Computed values

DFT (r2SCAN) predicts that interstitial C near the interface of SiO2 on 4H-SiC(11-20) (2.2 Å into the amorphous SiO2 from interface 1, bonded to 1 O + 1 Si at charge +2, bonded to 1 O + 2 Si at charge -2) (remark: one site in one model; one charge is only metastable; includes a wider rearrangement of the stack; the defect moves or rebonds away from this site; the same calculation in HSE06 missed its lab check) has a position of the +2/+1 charge transition level relative to the valence-band maximum of 4H-SiC of -0.75 eV.